Simulation summary

We ran HSE06 + Boltzmann transport with a constant mean free path on B1 Ni6 Si2 (No. 189) (at the r2SCAN equilibrium geometry) (remark: the same calculation in r2SCAN missed its lab check; so anisotropic that a polycrystal's value can lie far from the mean) and found that its single-band carrier concentration at 295 K from the absolute value of the mean R$_{H}$ is 6.68 ×10²² cm⁻³ and its μ$_{H}$/λ at 295 K (mean free path λ in nm) is 0.819 cm2/V·s.

We ran PBEsol + Boltzmann transport with a constant mean free path on Laves phase CsBi2 (Fd-3m) (r2SCAN structure) (remark: the same calculation in r2SCAN missed its lab check; without dispersion, so weakly bound layers or chains may lie too far apart) and found that its single-band carrier concentration at 295 K from the absolute value of the mean R$_{H}$ is 14.1 ×10²² cm⁻³ and its μ$_{H}$/λ at 295 K (mean free path λ in nm) is 0.280 cm2/V·s.

We ran r²SCAN with spin–orbit coupling + Boltzmann transport with a constant mean free path on Ir3 Zr5 (No. 193) (at the r2SCAN equilibrium geometry) (remark: the same calculation in r2SCAN missed its lab check; so anisotropic that a polycrystal's value can lie far from the mean) and found that its single-band carrier concentration at 295 K from the absolute value of the mean R$_{H}$ is 0.834 ×10²² cm⁻³ and its μ$_{H}$/λ at 295 K (mean free path λ in nm) is 3.18 cm2/V·s.

We ran LAK + Boltzmann transport with a constant mean free path on Ca1 Cu2 Ge2 (No. 139) (at the r2SCAN equilibrium geometry) (remark: the same calculation in r2SCAN missed its lab check) and found that its single-band carrier concentration at 295 K from the absolute value of the mean R$_{H}$ is 5.95 ×10²² cm⁻³ and its μ$_{H}$/λ at 295 K (mean free path λ in nm) is 0.834 cm2/V·s.

When Cu1 Sb3 Zr5 (No. 193) (at the r2SCAN equilibrium geometry) is calculated with r²SCAN with spin–orbit coupling + Boltzmann transport with a constant mean free path (remark: the same calculation in r2SCAN missed its lab check; so anisotropic that a polycrystal's value can lie far from the mean), the single-band carrier concentration at 295 K from the absolute value of the mean R$_{H}$ is 1.32 ×10²² cm⁻³ and the μ$_{H}$/λ at 295 K (mean free path λ in nm) is 1.97 cm2/V·s.

When Hg1 Pb1 Sr1 (No. 186) (at the r2SCAN equilibrium geometry) is calculated with PBEsol + Boltzmann transport with a constant mean free path (remark: the same calculation in r2SCAN missed its lab check), the single-band carrier concentration at 295 K from the absolute value of the mean R$_{H}$ is 0.160 ×10²² cm⁻³ and the μ$_{H}$/λ at 295 K (mean free path λ in nm) is 7.35 cm2/V·s.

When CaNiIn4 (Cmcm) (r2SCAN structure, axes a < c < b) is calculated with PBEsol + Boltzmann transport with a constant mean free path (remark: the same calculation in r2SCAN missed its lab check), the single-band carrier concentration at 295 K from the absolute value of the mean R$_{H}$ is 3.84 ×10²² cm⁻³ and the μ$_{H}$/λ at 295 K (mean free path λ in nm) is 1.03 cm2/V·s.

We ran LAK + Boltzmann transport with a constant mean free path on Li2Pt (P6/mmm) (r2SCAN structure) (remark: the same calculation in r2SCAN missed its lab check; the lattice has imaginary phonons at 295 K in one or more functionals; so anisotropic that a polycrystal's value can lie far from the mean) and found that its single-band carrier concentration at 295 K from the absolute value of the mean R$_{H}$ is 2.21 ×10²² cm⁻³ and its μ$_{H}$/λ at 295 K (mean free path λ in nm) is 2.09 cm2/V·s.

We ran PBEsol + Boltzmann transport with a constant mean free path on Hf1 Ni1 P1 (No. 62) (at the r2SCAN equilibrium geometry, lattice constants ordered b < a < c) (remark: the same calculation in r2SCAN missed its lab check) and found that its single-band carrier concentration at 295 K from the absolute value of the mean R$_{H}$ is 5.08 ×10²² cm⁻³ and its μ$_{H}$/λ at 295 K (mean free path λ in nm) is 0.598 cm2/V·s.

We ran r²SCAN + Boltzmann transport with a constant mean free path on Ba3Pb5 (Cmcm) (r2SCAN structure, axes b < a < c) (remark: this method missed its lab check; the bands' parts of the mean Hall coefficient nearly cancel, so unequal scattering could change even its sign) and found that its single-band carrier concentration at 295 K from the absolute value of the mean R$_{H}$ is 3.33 ×10²² cm⁻³ and its μ$_{H}$/λ at 295 K (mean free path λ in nm) is 0.483 cm2/V·s.

When P1 Sn1 Sr1 (No. 129) (at the r2SCAN equilibrium geometry) is calculated with PBEsol + Boltzmann transport with a constant mean free path (remark: the same calculation in r2SCAN missed its lab check; without dispersion, so weakly bound layers or chains may lie too far apart; so anisotropic that a polycrystal's value can lie far from the mean), the single-band carrier concentration at 295 K from the absolute value of the mean R$_{H}$ is 2.33 ×10²² cm⁻³ and the μ$_{H}$/λ at 295 K (mean free path λ in nm) is 1.01 cm2/V·s.

We ran r²SCAN with spin–orbit coupling + Boltzmann transport with a constant mean free path on niobium trisulphide-HP (No. 11) (at the r2SCAN equilibrium geometry, lattice constants ordered b < a < c) (remark: the same calculation in r2SCAN missed its lab check; without dispersion, so weakly bound layers or chains may lie too far apart; so anisotropic that a polycrystal's value can lie far from the mean; numerically unsure, as it hardly conducts in one direction) and found that its single-band carrier concentration at 295 K from the absolute value of the mean R$_{H}$ is 0.252 ×10²² cm⁻³.